DFT results

[r2SCAN with HSE06 band edges] Na2Sb4O7 in C2/c, Te_Sb, Wyckoff site 8f, x = 0.21, y = 0.43, z = 0.28, optimal growth conditions for forming this defect: formation energy ΔE_f with the Fermi level at the center of the bandgap = 1.38 eV
[r2SCAN with HSE06 band edges] Ba4AgAuO6 in Cmcm, F_O, 8g (0.16, 0.4, 0.25), in the defect's most favourable growth limit (remark: further charges may be stable): formation energy ΔE_f with the Fermi level at the center of the bandgap = 1.38 eV
[r2SCAN] Ba3Lu2O7 in I4/mmm, (1 0 1) face, terminated by half a plane of Ba over O: surface relaxation Δz of the outer Ba atoms (relative to the slab center, outward positive) = -0.24 angstrom
[r2SCAN] Cs3B6H12Se4Br in P63mc, (10-10) face, terminated by 2 H over Se, B, half a plane of H, B2H2 and Se: E_surf = 0.14 J m⁻²